First-principles data

## Bi₂₄O₄₁Sb₂ (P222)
r²SCAN results
ion-clamped dielectric constant: 5.59
frequency of the lowest Γ-point optical mode: 23 cm^-1
maximum zone-center phonon frequency with LO-TO splitting: 716 cm^-1
mean polar phonon frequency: 46 cm^-1

## beta-Ga₂O₃ (C2/m)
r2SCANh results
ion-clamped dielectric constant: 3.61
frequency of the lowest Γ-point optical mode: 113 cm^-1
maximum zone-center phonon frequency with LO-TO splitting: 807 cm^-1
measured: electronic permittivity 3.6 (β)

## HgO₄Y₂ (C2/m)
r2SCANh results
ion-clamped dielectric constant: 4.17
frequency of the lowest Γ-point optical mode: 58 cm^-1
maximum zone-center phonon frequency with LO-TO splitting: 736 cm^-1

## CoO₃Ra₂ (Immm)
HSE06, on the structure from r2SCAN+rVV10 results
ion-clamped dielectric constant: 4.33

## Ba3Sn2O7 (I4/mmm)
r2SCANh results
ion-clamped dielectric constant: 3.92
frequency of the lowest Γ-point optical mode: 74 cm^-1
maximum zone-center phonon frequency with LO-TO splitting: 701 cm^-1

## As₂Fe₃Li₅O₁₀ (P1)
HSE06, on the structure from r2SCAN+U results
ion-clamped dielectric constant: 3.84

## B₃₆CMg₃Si₉ (R3m)
r²SCAN results
ion-clamped dielectric constant: 9.01
frequency of the lowest Γ-point optical mode: 65 cm^-1
maximum zone-center phonon frequency with LO-TO splitting: 1092 cm^-1
mean polar phonon frequency: 88 cm^-1

## tetragonal perovskite BaO₃Ti
HSE results
ion-clamped dielectric constant: 4.91
frequency of the lowest Γ-point optical mode: -122 cm^-1
maximum zone-center phonon frequency with LO-TO splitting: 773 cm^-1
measured: electronic permittivity 5.4

## KLaNaNbO₅ (P4/nmm)
HSE results
ion-clamped dielectric constant: 3.22
frequency of the lowest Γ-point optical mode: 64 cm^-1
maximum zone-center phonon frequency with LO-TO splitting: 865 cm^-1

## Mg2GaSbO6 (R3)
r²SCAN results
ion-clamped dielectric constant: 3.67
frequency of the lowest Γ-point optical mode: 200 cm^-1
maximum zone-center phonon frequency with LO-TO splitting: 753 cm^-1
mean polar phonon frequency: 312 cm^-1

## InSbTe₃ (R3m)
HSEsol results
ion-clamped dielectric constant: 22.34
frequency of the lowest Γ-point optical mode: 35 cm^-1
maximum zone-center phonon frequency with LO-TO splitting: 176 cm^-1

## Bi2MgTiO6 (R3)
r2SCANh results
ion-clamped dielectric constant: 5.41
frequency of the lowest Γ-point optical mode: 77 cm^-1
maximum zone-center phonon frequency with LO-TO splitting: 727 cm^-1

## InO₆SbZn₂ (R3)
r²SCAN results
ion-clamped dielectric constant: 4.30
frequency of the lowest Γ-point optical mode: 106 cm^-1
maximum zone-center phonon frequency with LO-TO splitting: 706 cm^-1

## Zn3Mn9O16 (P-4m2)
HSE06, on the structure from r2SCAN results
ion-clamped dielectric constant: 4.57

## FeSb3(PO4)6 (R3)
HSE06, on the structure from r2SCAN+U results
ion-clamped dielectric constant: 2.77

## ordered Mg₀.₂₅Zn₀.₇₅O (Cm)
B3LYP results
ion-clamped dielectric constant: 3.49
frequency of the lowest Γ-point optical mode: 110 cm^-1
maximum zone-center phonon frequency with LO-TO splitting: 624 cm^-1